Task: estimate the PBEsol+DMFT result for a (101) surface slab of Ta3WMn2 (around 12 Å thick, {310} surface in the parent cubic setting, substitutional Cr on the outermost Mn sites).
Answer: largest long-lived d-shell local moment in the paramagnetic state 3.241 μB and max. instantaneous d moment 3.579 μB

Q: What does DFT (r2SCAN) give for a (110)-oriented surface of VNi2Zn (P4/mmm) (d_slab = 9.0 Å)?
A: The work function is 4.6 eV.

Q: What does PET-OMat-S (machine-learned potential) give for Pd6Ag2B (Fm-3m)?
A: The softest optical mode frequency at q = 0 (negative if unstable) is 78.29 1/cm.

Task: estimate the DFT-PBEsol result for a neutral As vacancy in Mo2P3As (Cm) (36-atom cell).
Answer: mean density of states in a window of roughly ±0.4 eV centred on EF 0.335 states/eV per atom

Task: estimate the hybrid DFT (HSE06) result for neutral interstitial Cl (Cl_i) in RbGeVCl6 (P312) (27-site supercell) (remark: doubtful).
Answer: computed largest eigenvalue gap in the neighborhood of the Fermi level 1.305 eV

Q: What does hybrid DFT (HSE06) give for TiVO4 (Pmc21)?
A: The cell parameter a is 3.681 angstrom, the b lattice parameter is 8.928 angstrom and the unit-cell parameter c is 5.806 angstrom.

Q: What does DFT (r2SCAN) give for a neutral missing F atom (v_F) (site 3 of 5) in BaAgF5 (P-1) (28-site supercell)?
A: The net spin magnetisation per cell is 1 μB.

Q: What does HSEsol give for Nb4Co4SiGe3 (P-43m)?
A: The electron effective mass is 1.23 mₑ.